DFT results

We ran LAK on r2SCAN geometries on a Zn atom (bonded to 3 O; 2.52 Å from the defect) at interstitial H (charge -1; as a hydroxyl; nearest metals Zn at 2.5 Å, Zn at 2.5 Å, Zn at 3.2 Å, Ga at 3.6 Å and In at 3.6 Å) in amorphous InGaZnO4 with a low mass density of 4.75 g cm⁻³ (remark: such values missed their lab check; a learned potential made the glass; metals trap two of the electrons, and in HSE06 such forms are almost never as stable as charge +1) and found that its ⁶⁷Zn quadrupole coupling constant (C_Q) is 25.4 MHz.